Y4NiIn3 (P4/mmm, tetragonal)
functional: r2SCAN meta-GGA
first-neighbor distance r(Y–Ni): 2.94 Å
first-neighbor distance r(Y–In): 3.27 Å

Y3Ga2Sn2 (Immm, orthorhombic)
functional: r2SCAN meta-GGA
NN Ga–Ga separation: 2.38 Å
first-neighbor distance r(Ga–Sn): 2.66 Å
first-neighbor distance r(Y–Sn): 3.10 Å
first-neighbor distance r(Y–Ga): 3.13 Å

CdFeI4 (I-4, tetragonal)
functional: r²SCAN+U+rVV10
first-neighbor distance r(Fe–I): 2.66 Å
first-neighbor distance r(Cd–I): 2.80 Å

BaSr5Zn6 (Cmmm, orthorhombic)
functional: r2SCAN meta-GGA
first-neighbor distance r(Sr–Zn): 3.34 Å
first-neighbor distance r(Ba–Zn): 3.43 Å